Compound, Space group, System, Method, Remark, ⁹¹Zr anisotropic hyperfine coupling constant b (A∥ = a + 2b) [MHz]
HZO (HfZrO₄), No. 7, "complex of a substitutional Ta impurity at the Hf site and a substitutional F impurity at the O site, polar orthorhombic phase, Hf and Zr in alternate (001) planes, charge -1, spin 1/2, on the O site with 2 Hf and 2 Zr at a mean 2.19 Å, about C1 symmetry, nucleus: Zr with 6 O at 1.99 to 2.29 Å and 1 F at 2.33 Å, 3.88 Å from the atom with the most spin", r²SCAN on HSE06 geometries, hardly checked against measurements for such a metal; this charge is never the stable one; the isotropic part lacks core polarization; in a test radical the isotropic part was over 25% off the all-electron value, -0.81
baddeleyite (zirconia), -, "complex of a substitutional N impurity at the O site and a substitutional Al impurity at the Zr site, charge +3, spin 1/2, on the O site with 3 Zr at a mean 2.09 Å, about C1 symmetry, nucleus: Zr with 6 O at 2.01 to 2.28 Å and 1 N at 2.86 Å, 2.86 Å from the atom with the most spin", PBEsol on HSE06 geometries, the isotropic part lacks core polarization, -2.23